Computed values

With DFT-PBE, we obtain for zinc-blende aluminum phosphide (space group No. 216) a volume of 21.1 Å³/atom.

With DFT-PBEsol, we obtain for 211 MAX phase Nb2AlC (at 4 GPa) a volume of 14.0 Å³/atom.

Calculations on VW2MoC4 (space group Pmm2) with DFT-PBEsol (remark: without LO-TO splitting) yield a highest zone-center phonon frequency of 759 cm-1.

Calculations on indium phosphide (InP) (-2.4% uniaxial strain along [110]) with DFT-PBE yield a mean electron effective mass of 0.04 m_e. In experiments on unstrained InP (zincblende, F-43m), the electron mass is 0.078 m_e.